Simulation summary

optB86b-vdW run on Cd1 Ge2 Mn2 Re1 (Cccm, #66) (remark: doubtful: it includes the strain energy of another functional's geometry) finished: excess enthalpy over a mechanical mixture of P6/mmm Mn3CdGe2 and P6/mmm Re3CdGe2 = 14.15 meV/atom